Simulation summary

surface step CHCHCHCHCH* + O* → CHCHCHCHC* + OH* on the (110) face of tungsten
functional: harmonic transition-state theory on rev-vdW-DF2
remark: this method missed its lab check on barriers
log₁₀(k$_1$/s⁻¹), forward step, per site with θ = 1 for each adsorbed reactant, T = 200 °C: 1.1
log₁₀(k$_1$/s⁻¹), forward step, per site with θ = 1 for each adsorbed reactant, T = 300 °C: 3.2
log₁₀(k$_1$/s⁻¹), forward step, per site with θ = 1 for each adsorbed reactant, T = 400 °C: 4.7
log10 of the reverse rate constant in s⁻¹ at 300 °C, per site at unit coverages: 9.5

surface reaction Rh(CH$_2$CHCH$_2$)(ads) + O(ads) → Rh(ads) + CH$_2$CH(CH$_2$)O(ads) on Rh(211)
functional: harmonic transition-state theory on optB88-vdW//rev-vdW-DF2
remark: the same calculation in rev-vdW-DF2 missed its lab check on barriers
log₁₀(k$_1$/s⁻¹), forward step, per site with θ = 1 for each adsorbed reactant, T = 200 °C: -7.7
log₁₀(k$_1$/s⁻¹), forward step, per site with θ = 1 for each adsorbed reactant, T = 300 °C: -4.2
log₁₀(k$_1$/s⁻¹), forward step, per site with θ = 1 for each adsorbed reactant, T = 400 °C: -1.8
log10 of the reverse rate constant in s⁻¹ at 300 °C, per site at unit coverages: 8.4

reaction Ta((CH3)3CNH)(NH3)* → Ta((CH3)3CNH)(NH2)* + H* on N-terminated ε-TaN(10-11)
functional: harmonic transition-state theory on RPBE//rev-vdW-DF2
remark: the barrier may be too low, as DFT didn't follow the whole path
log10(k$_1$/s⁻¹), forward step, T = 200 °C: 7.7
log10(k$_1$/s⁻¹), forward step, T = 300 °C: 8.5
log10(k$_1$/s⁻¹), forward step, T = 400 °C: 9.1
log10 of the reverse rate constant in s⁻¹ at 300 °C, per site at unit coverages: -3.3

Al(CH$_3$)$_2$ClI(ads) → Al(CH$_3$)$_2$Cl(ads) + I(ads) on Al-terminated Al$_3$Ti(110)
functional: harmonic transition-state theory on optB88-vdW//rev-vdW-DF2
remark: the same calculation in rev-vdW-DF2 missed its lab check on barriers
log10(k$_1$/s⁻¹), forward step, T = 200 °C: 7.4
log10(k$_1$/s⁻¹), forward step, T = 300 °C: 8.3
log10(k$_1$/s⁻¹), forward step, T = 400 °C: 9.0

decomposition of SiH$_2$I* into SiHI* and H* over the Mo/Si-terminated (110) facet of MoSi$_2$ in its tetragonal phase
functional: harmonic transition-state theory on RPBE//rev-vdW-DF2
log10(k$_1$/s⁻¹), forward step, T = 200 °C: 10.1
log10(k$_1$/s⁻¹), forward step, T = 300 °C: 10.6
log10(k$_1$/s⁻¹), forward step, T = 400 °C: 10.9
log10 of the reverse rate constant in s⁻¹ at 300 °C, per site at unit coverages: 12.2

CH$_3$C(CH$_2$)C(C)CH$_2$(ads) → CH$_2$C(C)C(CH$_2$)CH$_2$(ads) + H(ads) on the Ru(10-15) surface
functional: harmonic transition-state theory on r2SCAN+rVV10//rev-vdW-DF2
remark: the same calculation in rev-vdW-DF2 missed its lab check on barriers
log10(k$_1$/s⁻¹), forward step, T = 200 °C: 6.4
log10(k$_1$/s⁻¹), forward step, T = 300 °C: 7.5
log10(k$_1$/s⁻¹), forward step, T = 400 °C: 8.3
log10 of the reverse rate constant in s⁻¹ at 300 °C, per site at unit coverages: 5.4

the reaction Mo(CO)6* → Mo(CO)5* + CO* on Mo(111)
functional: harmonic transition-state theory on rev-vdW-DF2
remark: this method missed its lab check on barriers
log10(k$_1$/s⁻¹), forward step, T = 200 °C: 11.8
log10(k$_1$/s⁻¹), forward step, T = 300 °C: 11.9
log10(k$_1$/s⁻¹), forward step, T = 400 °C: 12.1
log10 of the reverse rate constant in s⁻¹ at 300 °C, per site at unit coverages: 2.3
log₁₀ of the surface reaction probability per collision from the gas phase at 300 °C: 0.0

elementary step Mo(NH$_2$)Cl$_2$* → Mo(NH)Cl$_2$* + H* on β-Mo$_2$N(001) (Mo/N termination)
functional: harmonic transition-state theory on rev-vdW-DF2
remark: this method missed its lab check on barriers
log10(k$_1$/s⁻¹), forward step, T = 200 °C: -0.8
log10(k$_1$/s⁻¹), forward step, T = 300 °C: 1.8
log10(k$_1$/s⁻¹), forward step, T = 400 °C: 3.6
log10 of the reverse rate constant in s⁻¹ at 300 °C, per site at unit coverages: -0.3